Relaxed structures from a DFT study of these cases:
- Si on Ga's site with added H near the interface of Si3N4 on the polar faces of GaN
- Si on Ga's site near the interface of Si3N4 on the polar faces of GaN

They can include metastable forms and reference structures, such as a clean host or a free molecule. Learned potentials proposed many of the starting structures, and made any amorphous part.

A periodic cell (Ga74H22N146Si51, charge +1, net moment 1 μB), relaxed in r2SCAN:
293
Lattice="11.4786 0 0 -0.4415 11.4701 0 -0.2932 -0.2245 23.9293" pbc="T T T"
H 7.218 10.323 0.013
N 10.157 1.233 0.437
N 0.032 6.627 0.538
N 9.183 4.403 0.681
N 1.687 0.434 0.833
N 6.989 1.971 0.792
N 3.838 2.715 0.839
N 0.762 3.567 0.832
N 6.129 4.981 0.763
N 2.169 8.857 0.817
N 10.537 9.636 0.769
N 4.303 11.092 0.779
N 3.061 5.771 0.856
N 8.301 7.352 0.916
N 5.259 8.075 0.879
N 7.41 10.409 1
Ga 8.733 2.503 1.243
Ga 0.403 1.681 1.344
Ga 1.788 7.027 1.345
Ga 10.132 7.839 1.33
Ga 9.227 10.974 1.296
Ga 6.524 0.281 1.442
Ga 3.374 0.903 1.446
Ga 5.689 3.175 1.408
Ga 10.948 4.871 1.412
Ga 4.752 6.261 1.412
Ga 0.842 10.182 1.365
Ga 2.582 4.086 1.463
Ga 7.844 5.557 1.452
Ga 6.992 8.615 1.531
Ga 3.919 9.338 1.481
N 0.355 1.751 3.319
N 8.789 2.516 3.263
N 10.963 4.829 3.332
N 1.698 7.089 3.33
N 10.103 7.845 3.295
N 0.819 10.126 3.345
N 9.213 10.945 3.279
N 6.526 0.207 3.394
N 3.477 0.954 3.396
N 5.652 3.266 3.372
N 2.567 4.006 3.409
N 7.871 5.547 3.373
N 4.814 6.32 3.386
N 6.994 8.615 3.437
N 3.914 9.368 3.402
Ga 10.529 9.652 3.936
Ga 1.682 0.463 3.955
Ga 10.089 1.251 3.96
Ga 7.01 2.002 3.955
Ga 3.9 2.738 4.024
Ga 0.8 3.513 3.994
Ga 9.208 4.274 3.982
Ga 6.101 5.034 4.02
Ga 3.023 5.811 3.978
Ga -0.044 6.598 3.982
Ga 8.337 7.336 3.982
Ga 2.128 8.857 3.991
Ga 7.442 10.427 3.974
Ga 4.34 11.162 4.048
Ga 5.23 8.088 4.051
N 1.689 0.483 5.927
N 10.093 1.251 5.921
N 7.008 1.994 5.934
N 9.213 4.289 5.946
N -0.051 6.574 5.928
N 8.32 7.345 5.922
N 2.144 8.865 5.94
N 10.526 9.655 5.902
N 7.43 10.412 5.926
N 3.902 2.751 5.98
N 0.805 3.519 5.959
N 6.115 5.04 5.97
N 3.019 5.814 5.952
N 5.23 8.102 5.995
N 4.336 11.166 5.998
Ga 10.094 7.853 6.492
Ga 0.837 10.165 6.527
Ga 9.189 10.94 6.516
Ga 6.555 0.213 6.59
Ga 3.441 0.974 6.615
Ga 0.375 1.736 6.61
Ga 8.763 2.501 6.582
Ga 5.672 3.25 6.589
Ga 2.575 4.03 6.594
Ga 10.981 4.801 6.592
Ga 7.881 5.567 6.568
Ga 4.781 6.307 6.595
Ga 1.707 7.093 6.588
Ga 7.008 8.631 6.571
Ga 3.895 9.376 6.605
N 10.093 7.852 8.42
N 8.765 2.506 8.546
N 5.667 3.25 8.547
N 7.882 5.593 8.528
N 7.015 8.632 8.54
N 0.865 10.168 8.483
N 9.171 10.952 8.458
N 6.547 0.2 8.562
N 3.438 0.977 8.581
N 0.383 1.731 8.6
N 2.574 4.031 8.559
N 10.995 4.818 8.57
N 4.78 6.3 8.551
N 1.697 7.104 8.555
N 3.895 9.361 8.555
Ga 10.533 9.664 8.942
Ga 9.204 4.307 9.123
Ga -0.079 6.642 9.135
Ga 8.369 7.38 9.12
Ga 5.241 8.091 9.133
Ga 10.084 1.21 9.19
Ga 6.993 1.988 9.18
Ga 3.895 2.761 9.21
Ga 0.833 3.521 9.232
Ga 6.124 5.032 9.151
Ga 3.003 5.812 9.193
Ga 2.126 8.885 9.213
Ga 7.458 10.416 9.183
Ga 4.317 11.152 9.167
Ga 1.695 0.432 9.269
H 10.615 9.848 10.835
N 9.201 4.35 11.057
N 6.153 5.019 11.109
N 2.974 5.83 11.148
N -0.178 6.789 11.127
N 8.52 7.459 11.106
N 5.283 8.052 11.077
N 4.279 11.104 11.11
N 10.063 1.199 11.15
N 6.994 1.976 11.154
N 3.893 2.778 11.171
N 0.817 3.558 11.235
N 2.147 8.865 11.192
N 7.449 10.413 11.173
N 1.7 0.406 11.278
Ga 6.471 0.174 11.715
Ga 8.778 2.557 11.694
Ga 10.95 4.889 11.656
Ga 7.886 5.624 11.726
Ga 4.787 6.265 11.708
Ga 7.022 8.614 11.717
Ga 3.957 9.29 11.745
Ga 5.671 3.235 11.776
Ga 1.671 7.096 11.827
Ga 3.489 0.979 11.853
Ga 0.346 1.717 11.853
Ga 2.597 4.067 11.931
Si 10.083 7.875 11.852
N 10.527 9.641 11.881
Ga 9.063 11.044 12.04
Ga 1.025 10.124 12.17
H 3.756 1.122 13.439
H 0.214 1.535 13.392
N 6.107 0.006 13.551
N 8.955 2.923 13.55
N 10.811 5.158 13.591
N 8.063 5.726 13.645
N 5.001 6.095 13.601
N 9.978 7.678 13.559
N 6.989 8.244 13.587
N 1.402 7.136 13.746
N 4.073 8.669 13.746
N 2.942 4.272 13.803
N 5.574 3.136 13.861
N 9.018 -0.01 13.992
H -0.012 4.468 13.997
N 1.635 9.815 14.026
H 6.543 3.386 14.091
Si 9.153 4.536 14.088
H 4.273 9.607 14.131
Si 8.369 7.36 14.165
Si 5.493 7.595 14.201
Si -0.19 6.772 14.285
Si 4.55 4.641 14.36
H 0.458 2.628 14.475
Si 2.414 8.317 14.514
H 9.317 10.964 14.548
Si 5.579 1.332 14.583
Si 6.94 11.187 14.647
Si 8.825 1.72 14.746
N 0.556 3.377 15.165
N 7.24 1.382 15.298
Si 2.178 3.891 15.276
Si 0.916 10.587 15.297
N 1.522 0.795 15.518
N 10.683 10.62 15.688
N 3.377 2.724 15.844
N 9.21 4.302 15.752
N 8.485 7.855 15.841
N 4.652 0.441 15.909
N 10.097 1.819 15.926
N 5.705 7.634 15.909
N 6.583 10.161 15.93
N -0.39 6.772 16.014
N 4.708 4.824 16.087
Si 10.622 3.44 16.191
N 2.817 8.016 16.188
Si -0.101 0.786 16.297
Si 3.024 1.167 16.29
H 9.029 5.081 16.372
N 1.952 5.245 16.398
Si 7.046 8.58 16.445
Si 9.808 7.571 16.907
Si 4.391 7.908 16.918
N 1.298 10.01 16.925
Si 5.268 10.852 16.933
Si 4.542 3.332 16.987
H 6.426 2.051 17.071
Si 3.448 5.384 17.207
Si 0.504 5.733 17.168
Si -0.359 10.181 17.319
N 4.255 9.558 17.54
N 11.077 4.198 17.623
Si 2.522 9.146 17.628
N 5.696 2.348 17.724
H 6.816 6.027 17.836
N 2.591 1.344 17.932
N 10.3 8.899 17.945
N -0.142 0.3 18.013
N 9.398 6.417 18.087
N 4.074 6.681 18.11
N 6.855 0.107 18.175
N 3.493 3.989 18.196
N 7.096 8.752 18.153
H 2.055 0.599 18.351
N 0.607 6.738 18.59
H 8.732 2.127 18.685
Si 7.927 5.973 18.799
Si 2.672 2.72 18.942
Si 7.375 10.348 18.885
N 9.647 2.191 19.123
Si 10.063 3.871 19.065
Si 5.912 1.262 19.158
N 8.358 4.41 19.34
Si 10.364 0.671 19.431
Si 10.569 6.498 19.377
N 2.115 8.831 19.35
N 8.981 10.658 19.506
Si 6.505 8.111 19.725
Si 10.109 9.281 19.655
Si 4.283 6.26 19.836
N 4.977 -0.08 19.952
N 1.298 3.014 19.967
Si 1.608 7.252 19.953
N 3.819 2.287 20.118
N 10.933 4.966 20.08
N 5.432 4.886 20.167
N 7.501 6.845 20.248
N 2.568 5.844 20.274
N 9.9 7.755 20.32
N 4.898 7.909 20.277
N 6.641 9.74 20.318
N 6.405 2.458 20.374
Si 7.118 4.023 20.443
N 2.143 0.306 20.51
Si 1.13 4.64 20.618
N -0.026 9.876 20.6
Si 1.721 10.051 20.594
Si 3.777 0.728 20.798
Si 4.899 3.353 20.76
Si 4.782 9.723 20.809
N 10.991 0.922 21.139
Si 1.132 1.585 21.059
H -0.385 10.692 21.115
Si 8.695 7.359 21.474
H 0.168 8.223 21.523
N 0.707 7.357 21.563
N 3.14 9.866 21.683
Si 7.264 10.085 21.918
N 8.364 0.278 22.14
N 7.363 4.293 22.177
N 0.777 4.822 22.323
N 8.209 8.737 22.318
N 4.516 3.63 22.414
N 9.548 6.016 22.362
N 5.533 10.14 22.406
H 7.56 0.82 22.48
N 4.08 0.933 22.473
Si 9.802 1.253 22.5
N 1.677 2.293 22.538
N 10.122 3.028 22.515
H 5.496 6.115 22.56
Si -0.162 6.228 22.649
Si 8.97 4.388 22.836
Si 5.785 4.718 22.944
Si 3.429 2.4 23.048
Si 0.382 3.345 23.041
Si 4.054 10.823 22.961
H 1.94 8.633 23.724
H 10.171 9.394 23.677
H 7.954 7.273 23.834
H 4.994 7.897 23.788

A periodic cell (Ga74H22N146Si51, charge +1, net moment 1 μB), relaxed in r2SCAN:
293
Lattice="11.4786 0 0 -0.4415 11.4701 0 -0.2932 -0.2245 23.9293" pbc="T T T"
H 7.238 10.307 0.023
N 10.159 1.233 0.446
N 0.032 6.63 0.543
N 9.183 4.405 0.688
N 1.685 0.435 0.847
N 6.993 1.967 0.805
N 3.839 2.715 0.842
N 0.762 3.568 0.838
N 6.131 4.981 0.768
N 2.167 8.858 0.832
N 10.537 9.637 0.785
N 4.304 11.091 0.783
N 3.058 5.776 0.871
N 8.302 7.355 0.929
N 5.263 8.079 0.897
N 7.415 10.405 1.012
Ga 8.738 2.501 1.253
Ga 10.133 7.84 1.344
Ga 9.229 10.975 1.314
Ga 0.401 1.682 1.359
Ga 5.691 3.173 1.412
Ga 10.949 4.875 1.419
Ga 4.753 6.262 1.416
Ga 1.784 7.03 1.361
Ga 0.841 10.184 1.383
Ga 6.528 0.275 1.451
Ga 3.374 0.902 1.453
Ga 2.582 4.085 1.466
Ga 7.845 5.56 1.461
Ga 3.917 9.339 1.493
Ga 6.997 8.616 1.557
N 0.352 1.745 3.339
N 8.795 2.507 3.278
N 10.964 4.832 3.342
N 10.103 7.847 3.311
N 9.216 10.941 3.298
N 6.532 0.198 3.408
N 3.475 0.95 3.406
N 5.653 3.263 3.375
N 2.567 4.003 3.413
N 7.873 5.548 3.384
N 4.815 6.318 3.391
N 1.692 7.09 3.351
N 3.909 9.365 3.415
N 0.815 10.125 3.361
N 7 8.615 3.464
Ga 1.681 0.456 3.976
Ga 10.089 1.238 3.991
Ga 7.011 1.998 3.96
Ga 3.9 2.736 4.028
Ga 0.799 3.512 3.999
Ga 9.209 4.269 3.987
Ga 6.101 5.031 4.024
Ga 3.023 5.808 3.98
Ga -0.052 6.601 4.007
Ga 8.345 7.334 4.008
Ga 2.121 8.862 4.015
Ga 10.528 9.65 3.962
Ga 7.455 10.428 4.007
Ga 5.228 8.085 4.059
Ga 4.342 11.159 4.055
N 7.006 1.989 5.938
N 10.525 9.649 5.927
N 1.687 0.469 5.954
N 10.091 1.222 5.963
N 3.901 2.746 5.983
N 0.803 3.516 5.963
N 9.213 4.278 5.95
N 6.115 5.035 5.972
N 3.019 5.807 5.952
N -0.067 6.581 5.959
N 8.332 7.342 5.953
N 5.227 8.098 6
N 2.129 8.874 5.97
N 7.453 10.412 5.969
N 4.34 11.162 6.004
Ga 6.558 0.21 6.597
Ga 3.444 0.969 6.619
Ga 0.377 1.735 6.622
Ga 8.762 2.491 6.588
Ga 5.671 3.245 6.592
Ga 2.575 4.025 6.597
Ga 10.978 4.795 6.597
Ga 7.881 5.557 6.571
Ga 4.78 6.301 6.598
Ga 1.707 7.085 6.589
Ga 10.095 7.874 6.562
Ga 7.004 8.624 6.581
Ga 3.892 9.373 6.608
Ga 0.809 10.16 6.586
Ga 9.216 10.91 6.607
N 8.762 2.492 8.549
N 7.878 5.575 8.526
N 1.707 7.081 8.544
N 10.082 7.89 8.506
N 7 8.621 8.543
N 6.549 0.194 8.565
N 3.445 0.972 8.581
N 0.383 1.739 8.604
N 5.667 3.24 8.55
N 2.574 4.019 8.562
N 10.989 4.809 8.569
N 4.782 6.29 8.552
N 3.89 9.358 8.555
N 0.823 10.186 8.557
N 9.223 10.896 8.584
Ga 9.201 4.295 9.129
Ga -0.076 6.625 9.137
Ga 8.343 7.36 9.122
Ga 5.228 8.082 9.137
Ga 10.089 1.218 9.201
Ga 6.991 1.98 9.187
Ga 3.896 2.753 9.216
Ga 0.831 3.522 9.241
Ga 6.121 5.02 9.157
Ga 3.008 5.797 9.193
Ga 2.13 8.87 9.211
Ga 10.555 9.646 9.241
Ga 7.443 10.401 9.19
Ga 4.316 11.145 9.174
Ga 1.703 0.458 9.278
H 0.368 8.526 10.058
N 10.064 1.208 11.149
N 9.192 4.334 11.058
N 6.147 5.004 11.114
N 2.977 5.81 11.145
N -0.183 6.733 11.132
N 8.488 7.426 11.093
N 5.271 8.041 11.077
N 4.273 11.098 11.112
N 6.99 1.967 11.158
N 3.888 2.759 11.176
N 0.814 3.546 11.243
N 2.174 8.839 11.198
N 7.42 10.398 11.162
N 1.687 0.404 11.269
N 10.487 9.592 11.401
Ga 6.465 0.168 11.718
Ga 8.771 2.547 11.702
Ga 10.939 4.864 11.668
Ga 7.88 5.614 11.726
Ga 4.784 6.255 11.709
Ga 7.009 8.601 11.707
Ga 5.664 3.221 11.78
Ga 1.674 7.068 11.826
Si 10.073 7.888 11.764
Ga 3.963 9.291 11.761
Ga 3.474 0.959 11.867
Ga 0.342 1.712 11.862
Ga 2.597 4.053 11.933
Ga 9.1 10.985 11.908
Ga 0.945 10.089 12.049
H 3.712 1.101 13.443
H 0.214 1.527 13.398
N 6.1 0.002 13.55
N 9.988 7.757 13.495
N 8.952 2.938 13.55
N 10.796 5.183 13.594
N 8.079 5.758 13.64
N 5.004 6.097 13.601
N 6.98 8.263 13.579
N 1.405 7.122 13.737
N 4.065 8.68 13.748
N 2.946 4.273 13.8
N 9.027 -0.021 13.941
N 5.576 3.13 13.867
H -0.018 4.51 14.018
N 1.563 9.8 13.967
H 6.547 3.382 14.09
Si 9.147 4.553 14.094
Si 8.382 7.401 14.135
H 4.269 9.614 14.138
Si 5.491 7.6 14.199
Si -0.203 6.808 14.253
Si 4.551 4.643 14.361
H 0.451 2.646 14.459
Si 2.392 8.328 14.492
H 9.323 10.957 14.503
Si 5.602 1.33 14.59
Si 6.955 11.174 14.622
Si 8.84 1.708 14.72
N 0.55 3.393 15.152
N 7.261 1.37 15.283
Si 2.174 3.897 15.271
Si 0.899 10.591 15.263
N 1.523 0.798 15.505
N 10.674 10.631 15.678
N 3.37 2.731 15.845
N 9.201 4.312 15.756
N 8.493 7.879 15.819
N 4.658 0.451 15.904
N 10.101 1.824 15.911
N 5.707 7.639 15.905
N 6.587 10.166 15.92
N -0.396 6.794 15.99
N 4.707 4.828 16.087
Si 10.616 3.447 16.181
N 2.813 8.031 16.168
Si -0.099 0.793 16.287
Si 3.022 1.171 16.283
H 9.039 5.098 16.373
N 1.95 5.254 16.389
Si 7.048 8.587 16.436
Si 9.806 7.587 16.894
Si 4.385 7.917 16.905
N 1.294 10.015 16.896
Si 5.273 10.857 16.924
Si 4.538 3.336 16.985
H 6.431 2.063 17.072
Si 0.499 5.749 17.148
Si 3.443 5.388 17.204
Si -0.358 10.189 17.305
N 4.254 9.566 17.528
N 11.076 4.209 17.611
Si 2.517 9.157 17.61
N 5.695 2.356 17.72
H 6.812 6.033 17.83
N 2.592 1.346 17.927
N 10.3 8.909 17.937
N -0.139 0.307 18.005
N 9.395 6.429 18.073
N 4.066 6.69 18.1
N 7.1 8.758 18.146
N 6.855 0.112 18.17
N 3.489 3.995 18.194
H 2.057 0.601 18.348
N 0.603 6.749 18.575
H 8.732 2.134 18.687
Si 7.926 5.981 18.79
Si 2.671 2.723 18.94
Si 7.377 10.354 18.88
N 9.652 2.199 19.117
Si 10.065 3.879 19.056
Si 5.913 1.268 19.154
N 8.358 4.418 19.334
N 2.11 8.842 19.337
Si 10.367 0.678 19.424
Si 10.566 6.507 19.365
N 8.983 10.666 19.501
Si 10.11 9.289 19.647
Si 6.506 8.117 19.718
Si 4.279 6.268 19.828
Si 1.604 7.261 19.94
N 4.979 -0.074 19.95
N 1.297 3.02 19.966
N 3.818 2.292 20.118
N 10.933 4.975 20.071
N 5.429 4.893 20.165
N 7.501 6.85 20.242
N 2.564 5.853 20.266
N 9.897 7.761 20.311
N 4.898 7.916 20.269
N 6.644 9.745 20.314
N 6.405 2.467 20.369
Si 7.118 4.032 20.439
N 2.144 0.313 20.509
Si 1.127 4.647 20.614
N -0.026 9.882 20.595
Si 1.72 10.057 20.587
Si 3.778 0.732 20.798
Si 4.899 3.36 20.758
Si 4.783 9.729 20.805
N 10.991 0.928 21.138
Si 1.132 1.591 21.059
H -0.386 10.695 21.112
Si 8.696 7.362 21.47
H 0.163 8.227 21.519
N 0.704 7.362 21.557
N 3.141 9.87 21.678
Si 7.264 10.087 21.917
N 8.366 0.278 22.147
N 7.364 4.298 22.176
N 0.775 4.825 22.322
N 8.207 8.737 22.319
N 4.518 3.632 22.415
N 9.548 6.02 22.362
N 5.533 10.141 22.404
H 7.565 0.815 22.502
N 4.08 0.934 22.475
Si 9.803 1.255 22.502
N 1.677 2.296 22.541
N 10.122 3.03 22.521
H 5.495 6.118 22.566
Si -0.162 6.233 22.649
Si 8.969 4.391 22.839
Si 5.786 4.72 22.946
Si 3.43 2.402 23.049
Si 0.382 3.348 23.045
Si 4.054 10.823 22.961
H 1.934 8.634 23.739
H 10.171 9.397 23.692
H 7.953 7.284 23.847
H 5.007 7.908 23.806

A periodic cell (Ga74H22N146Si51), relaxed in r2SCAN:
293
Lattice="11.4786 0 0 -0.4415 11.4701 0 -0.2932 -0.2245 23.9293" pbc="T T T"
H 7.217 10.315 0.006
N 10.158 1.225 0.435
N 0.031 6.618 0.532
N 9.18 4.394 0.675
N 1.685 0.424 0.824
N 6.989 1.958 0.791
N 3.837 2.704 0.838
N 0.762 3.556 0.828
N 6.128 4.969 0.762
N 3.059 5.759 0.85
N 2.167 8.848 0.813
N 10.534 9.626 0.765
N 4.301 11.083 0.776
N 8.296 7.342 0.91
N 5.253 8.066 0.878
N 7.409 10.399 0.993
Ga 8.733 2.49 1.25
Ga 1.788 7.018 1.344
Ga 10.129 7.829 1.327
Ga 9.225 10.963 1.299
Ga 6.524 0.268 1.449
Ga 0.402 1.668 1.351
Ga 5.689 3.161 1.411
Ga 10.946 4.858 1.408
Ga 4.748 6.25 1.414
Ga 0.84 10.173 1.368
Ga 3.369 0.891 1.452
Ga 2.581 4.075 1.466
Ga 7.842 5.545 1.45
Ga 6.988 8.607 1.53
Ga 3.913 9.329 1.486
N 0.353 1.727 3.325
N 8.79 2.492 3.266
N 10.961 4.806 3.324
N 1.699 7.077 3.324
N 10.099 7.826 3.286
N 0.814 10.11 3.339
N 9.211 10.927 3.276
N 6.525 0.188 3.398
N 3.469 0.935 3.401
N 5.648 3.246 3.371
N 2.565 3.99 3.408
N 7.867 5.525 3.365
N 4.811 6.305 3.384
N 6.988 8.604 3.432
N 3.906 9.354 3.405
Ga 10.526 9.634 3.943
Ga 1.675 0.435 3.982
Ga 10.088 1.223 3.981
Ga 7.009 1.983 3.964
Ga 3.895 2.719 4.031
Ga 0.797 3.491 3.999
Ga 9.207 4.253 3.982
Ga 6.097 5.016 4.02
Ga 3.019 5.796 3.983
Ga -0.043 6.576 3.973
Ga 8.328 7.318 3.974
Ga 2.117 8.847 4.008
Ga 7.448 10.412 3.991
Ga 5.224 8.074 4.055
Ga 4.338 11.145 4.058
N 10.091 1.208 5.941
N 7.005 1.971 5.937
N 9.211 4.26 5.939
N -0.044 6.54 5.904
N 8.3 7.317 5.9
N 10.519 9.621 5.891
N 7.442 10.394 5.939
N 1.679 0.44 5.951
N 3.895 2.725 5.983
N 0.803 3.487 5.958
N 6.107 5.015 5.964
N 3.016 5.793 5.95
N 5.22 8.086 5.994
N 2.125 8.856 5.955
N 4.337 11.147 6.005
Ga 10.086 7.816 6.468
Ga 6.56 0.188 6.603
Ga 3.432 0.946 6.628
Ga 0.372 1.707 6.63
Ga 8.766 2.47 6.591
Ga 5.668 3.227 6.593
Ga 2.57 4.01 6.599
Ga 10.98 4.776 6.589
Ga 7.877 5.542 6.562
Ga 4.778 6.288 6.597
Ga 1.701 7.075 6.591
Ga 7.004 8.611 6.573
Ga 3.881 9.358 6.616
Ga 0.794 10.128 6.603
Ga 9.211 10.887 6.584
N 10.068 7.737 8.344
N 8.769 2.471 8.55
N 5.662 3.225 8.548
N 7.867 5.55 8.511
N 4.779 6.284 8.547
N 1.699 7.089 8.549
N 7.007 8.616 8.534
N 9.216 10.872 8.522
N 6.552 0.178 8.572
N 3.428 0.95 8.59
N 0.384 1.704 8.614
N 2.572 4.013 8.56
N 10.999 4.774 8.556
N 3.88 9.347 8.562
N 0.787 10.117 8.556
Ga 9.205 4.283 9.119
Ga -0.083 6.605 9.119
Ga 8.358 7.342 9.102
Ga 5.235 8.08 9.13
Ga 10.087 1.16 9.206
Ga 6.996 1.969 9.185
Ga 3.888 2.741 9.21
Ga 0.829 3.495 9.24
Ga 6.119 5.011 9.152
Ga 3 5.801 9.192
Ga 2.101 8.877 9.235
Ga 10.473 9.444 9.219
Ga 7.48 10.395 9.202
Ga 4.318 11.135 9.173
Ga 1.679 0.389 9.289
N 9.204 4.363 11.049
N 6.159 5.023 11.105
N 2.984 5.838 11.145
N -0.148 6.773 11.093
N 8.487 7.45 11.069
N 5.281 8.058 11.07
H 10.697 10.123 11.11
N 4.288 11.11 11.118
N 10.062 1.233 11.163
N 6.997 1.982 11.159
N 3.903 2.793 11.171
N 0.819 3.565 11.239
N 2.149 8.889 11.217
N 7.462 10.43 11.195
N 1.733 0.44 11.305
Ga 10.953 4.918 11.648
Si 10.126 8.053 11.639
Ga 6.48 0.177 11.719
Ga 8.78 2.585 11.693
Ga 7.899 5.654 11.715
Ga 4.796 6.27 11.7
Ga 7.03 8.618 11.695
Ga 3.963 9.291 11.746
Ga 3.515 1.003 11.844
Ga 5.681 3.251 11.772
Ga 1.668 7.108 11.811
Ga 0.352 1.734 11.863
Ga 2.596 4.081 11.922
N 10.595 9.873 12.1
Ga 9.051 11.109 12.103
Ga 1.077 10.178 12.244
H 0.21 1.566 13.402
N 9.988 7.73 13.435
H 3.851 1.172 13.454
N 6.102 0.016 13.553
N 8.938 2.951 13.556
N 10.806 5.188 13.583
N 8.07 5.762 13.639
N 5.008 6.106 13.596
N 6.993 8.27 13.57
N 1.407 7.167 13.734
N 4.091 8.671 13.75
N 2.945 4.282 13.797
N 5.572 3.159 13.851
N 8.995 0.038 14.029
H -0.01 4.515 13.996
H 6.541 3.398 14.091
Si 9.151 4.57 14.08
Si 8.41 7.412 14.098
H 4.289 9.61 14.13
N 1.704 9.847 14.072
Si -0.214 6.834 14.217
Si 5.514 7.603 14.19
Si 4.554 4.654 14.35
H 0.447 2.654 14.454
Si 2.434 8.322 14.515
Si 5.53 1.345 14.554
H 9.301 11.002 14.561
Si 6.922 11.225 14.662
Si 8.795 1.758 14.761
N 0.554 3.392 15.158
N 7.203 1.417 15.303
Si 2.176 3.903 15.266
Si 0.928 10.601 15.313
N 1.516 0.812 15.524
N 9.207 4.324 15.746
N 10.691 10.63 15.694
N 3.375 2.733 15.841
N 8.506 7.899 15.799
N 4.636 0.443 15.911
N 10.086 1.84 15.934
N 5.719 7.642 15.903
N 6.575 10.179 15.929
N -0.392 6.807 15.975
N 4.706 4.832 16.083
Si 10.62 3.459 16.178
N 2.827 8.019 16.193
Si -0.11 0.801 16.291
Si 3.019 1.177 16.293
H 9.04 5.109 16.362
N 1.953 5.257 16.388
Si 7.06 8.596 16.42
Si 9.811 7.597 16.877
Si 4.405 7.914 16.913
N 1.305 10.028 16.943
Si 5.261 10.86 16.928
Si 4.54 3.341 16.981
H 6.408 2.049 17.051
Si 0.499 5.763 17.132
Si 3.447 5.393 17.199
Si -0.354 10.197 17.324
N 4.263 9.561 17.546
N 11.076 4.22 17.608
Si 2.529 9.148 17.625
N 5.691 2.354 17.718
H 6.814 6.035 17.82
N 2.591 1.354 17.935
N 10.302 8.913 17.941
N -0.144 0.317 18.013
N 9.396 6.438 18.061
N 4.083 6.684 18.106
N 7.108 8.76 18.138
N 6.857 0.116 18.171
N 3.492 3.999 18.192
H 2.05 0.611 18.35
N 0.607 6.753 18.57
H 8.74 2.14 18.669
Si 7.93 5.986 18.777
Si 2.671 2.732 18.94
Si 7.378 10.355 18.875
Si 10.066 3.885 19.049
Si 5.918 1.27 19.149
N 9.648 2.205 19.123
N 8.358 4.423 19.325
N 2.12 8.832 19.349
Si 10.363 0.682 19.427
Si 10.567 6.511 19.352
N 8.981 10.667 19.504
Si 10.109 9.288 19.647
Si 6.508 8.118 19.708
Si 4.283 6.266 19.828
N 4.979 -0.07 19.947
Si 1.605 7.256 19.942
N 1.291 3.019 19.961
N 3.809 2.298 20.125
N 10.931 4.981 20.066
N 5.43 4.892 20.166
N 7.502 6.85 20.232
N 2.565 5.848 20.265
N 9.9 7.759 20.308
N 4.902 7.915 20.27
N 6.642 9.745 20.307
N 6.404 2.469 20.364
Si 7.117 4.037 20.43
N 2.145 0.308 20.508
Si 1.123 4.645 20.609
N -0.025 9.879 20.595
Si 1.723 10.053 20.589
Si 3.778 0.735 20.794
Si 4.899 3.358 20.758
Si 4.785 9.729 20.8
N 10.992 0.925 21.136
Si 1.133 1.588 21.053
H -0.383 10.696 21.108
Si 8.695 7.358 21.462
H 0.165 8.222 21.518
N 0.704 7.357 21.557
N 3.143 9.867 21.678
Si 7.265 10.086 21.909
N 8.365 0.277 22.137
N 7.364 4.296 22.168
N 0.773 4.819 22.315
N 8.209 8.736 22.306
N 4.519 3.628 22.414
N 9.545 6.015 22.354
N 5.535 10.141 22.397
H 7.564 0.813 22.494
N 4.082 0.931 22.47
Si 9.803 1.251 22.5
N 1.679 2.293 22.533
N 10.123 3.026 22.511
H 5.497 6.111 22.564
Si -0.165 6.226 22.643
Si 8.969 4.385 22.831
Si 5.787 4.713 22.944
Si 3.43 2.396 23.047
Si 0.383 3.342 23.038
Si 4.055 10.82 22.958
H 1.939 8.625 23.72
H 10.169 9.387 23.673
H 7.947 7.26 23.828
H 4.985 7.887 23.787
